{"compound": "ReMo3S4Se4", "space_group": "Pm", "method": "PBE+D3(BJ)", "mean distance from the Re site to its 6 nearest neighbours [Å]": 2.448}
{"compound": "TaWReAsP2", "space_group": "Cm", "method": "LDA", "mean distance from the Re site to its 6 nearest neighbours [Å]": 2.452}
{"compound": "ReMoS2Se2", "space_group": "Pm", "method": "PBE+D3(BJ)", "mean distance from the Re site to its 6 nearest neighbours [Å]": 2.474}
{"compound": "Re4S4SeTe3", "space_group": "Pm", "method": "r2SCAN+D3(BJ)", "mean distance from the Re site to its 6 nearest neighbours [Å]": 2.544}
{"compound": "TaReSe4", "space_group": "P2/m", "method": "rev-vdW-DF2", "mean distance from the Re site to its 6 nearest neighbours [Å]": 2.553}
{"compound": "ordered ReS0.75Se1.25", "space_group": "Cm", "method": "PBE+D3(BJ)", "mean distance from the Re site to its 6 nearest neighbours [Å]": 2.489}